Formula  Space group  System  Functional  Remark  Relative energy vs. the R-3 polymorph [meV/atom]
vanadium(III) oxyfluoride  P2_1/c  -  revTPSS  doubtful: it includes the strain energy of another functional's geometry  -68.48
diamond cubic Si  Fd-3m  -  r2SCAN meta-GGA  -  -198.3
elemental sulfur  P3_221  -  r2SCAN meta-GGA  doubtful: it includes the strain energy of another functional's geometry  -23.33
rhombohedral lithium metaniobate  R3c  started as Cc  DFT (PBEsol)  -  -25.74
yttrium orthoscandate  P6_3/mmc  -  DFT-LDA  -  -18.87
KSbO3  Fd-3m  -  r²SCAN+D3(BJ)  doubtful: it includes the strain energy of another functional's geometry  9.61
cubic double perovskite Ba2BiTaO6  -  -  SevenNet-l3i5 (machine-learned potential)  -  15.52